Simulation summary

| Formula | Space group | System | Functional | Remark | Result |
|---|---|---|---|---|---|
| methylated amorphous SiO2 (a model of SiOCH), with 2.8 Si-CH3 and 1.4 OH per nm² | - | RuO4 adsorbed on a full inhibitor layer of bis(dimethylamino)dimethylsilane (bound by SiMe2(NMe2)2 + H* → SiC4H12N* + C2H7N; 0.7 per nm²), 1.45 nm² cell, gas at 10 Pa | transition-state theory on optB88-vdW//r²SCAN+rVV10 | not checked against measurements; one patch of a glass that a learned potential made; the slab may have a lower form; with estimated vibrations | log10 θ_eq of the intact molecule at 250 °C, neglecting reactions -6.3 |
| reaction MoO2Cl2* + SiH3* → MoO2Cl* + SiH3Cl* on Si-terminated hexagonal MoSi2(10-11) | - | - | RPBE//rev-vdW-DF2 | further bonds break past the saddle | E_a relative to separately adsorbed reactants 1.20 eV |
| regular Si-Ge bond near the interface of SiO2 on Ge(001) | - | 0.2 Å into the amorphous SiO2 from interface 2, total charge 0, reaction: Si-Ge + H2 → Si-H + H-Ge | r²SCAN+rVV10 + transition-state theory with a kT/h prefactor | one path at one site in one model; the reactants have a lower arrangement; not checked against measurements | log10 of the zero-point-energy-corrected forward reaction frequency in Hz (s⁻¹) at 125 °C -13.2; log10 of the zero-point-energy-corrected forward reaction frequency in Hz (s⁻¹) at 400 °C -2.3 |
| AlAs | F-43m | B on Al's site at the antiphase boundary on (110), after sliding sideways from the ideal structure, charge 0 | HSE06 on r²SCAN geometries | not checked against measurements; the reference site may not be converged | ΔE_seg (site adjacent to the fault plane, nearest position, negative = segregation favored) -0.711 eV |
| wurtzite AlN with B on 25% of the cation sites, with the dopants filling whole columns along c | - | stress-free, Al36B12N48 cell, single domain | DFT (LDA) | not checked against measurements | piezoelectric modulus e33 1.54 C/m2; piezoelectric modulus e31 -0.59 C/m2; piezoelectric modulus e15 -0.23 C/m2; effective thin-film piezoelectric coefficient e31,f -1.12 C/m2 |
| 4H-CSi | P6₃mc | vanadium at the Si position, 4H polytype, quasi-cubic (k) Si site, charge -1, 2 unpaired electrons, no free-carrier scattering, 1e20 defects/cm³, averaged over directions | r²SCAN + T-matrix and Boltzmann transport | this method missed its lab check on dopants that give free carriers; leaves out scattering by the defect's spin or reorientation | phonon thermal conductivity at 300 K with the defect's mass mismatch but unchanged force constants 307 W/(m K) |
| rutile O₂Sn | - | As interstitial | DD-RSH-CAM + a hydrogenic model with r²SCAN's band mass | a lower state may be missing; the host's gap may be too wide; this method missed its lab check | E(+3/+2) - E_VBM 3.92 eV; E_CBM - E(+3/+2) 0.22 eV; E(+2/+1) - E_VBM 4.04 eV; E_CBM - E(+2/+1) 0.10 eV; E(+1/0) - E_VBM 4.12 eV; E_CBM - E(+1/0) 0.03 eV |
| corundum (Al₂O₃) | - | C–F defect pair (C_Al–F_O), charge +2, atom: F with 3 Al at 1.85 to 2.13 Å, part of the defect | DFT-r2SCAN | - | net Bader charge on F in the ground state -0.92 e |
| a-Si₃N₄ | - | reaction Si-N + H2S → Si-SH + H-N of one molecule with one Si-N bond, at one 1.65 Å bond picked for a low transition state and for a low product, with the attacked Si bonded to 4 N, and the leaving N to 3 Si at angles of 118° and 132° to the bond | r²SCAN+rVV10 | this method missed its lab check on reaction energies; a learned potential made the glass; the molecule splits at another bond first; the attacked bond doesn't fully break | ΔG_rxn (25 °C, each gas at 1 bar) 1.08 eV; ΔG_rxn (400 °C, each gas at 1 bar) 1.77 eV; ΔG_rxn (900 °C, each gas at 1 bar) 2.67 eV |
| gas-phase dissociative ionization e⁻ + HfMe(NMe2) → Hf(NMe2) + CH3⁺ + 2 e⁻ | - | - | PBE0-D3(BJ)//ωB97X-D3(BJ) | not checked against measurements; the spin-orbit correction may lower a closed shell slightly too much | reaction threshold energy from thermochemistry at 0 K 12.96 eV |
| Ar + Ni system (two neutral atoms in free space) | - | lowest electronic state found, the interaction energy over the bare nuclei's repulsion | scalar-relativistic r²SCAN | not checked against measurements | ratio of the interatomic potential to the unscreened nuclear Coulomb repulsion at 1.1 Å 0.00607; ratio of the interatomic potential to the unscreened nuclear Coulomb repulsion at 1.2 Å 0.00420; ratio of the interatomic potential to the unscreened nuclear Coulomb repulsion at 1.3 Å 0.00285; ratio of the interatomic potential to the unscreened nuclear Coulomb repulsion at 1.4 Å 0.00189; ratio of the interatomic potential to the unscreened nuclear Coulomb repulsion at 1.5 Å 0.00124; ratio of the interatomic potential to the unscreened nuclear Coulomb repulsion at 1.6 Å 0.000807 |
| Cu (fcc) sigma-9 (221)[11̄0] symmetric tilt boundary containing Pb | - | substituting for Cu 1.6 Å from the boundary plane, one solute atom per 0.77 nm² | DFT-r2SCAN | this method missed its lab check | E_seg relative to a substitutional site in bulk Cu (negative if bound) -0.48 eV |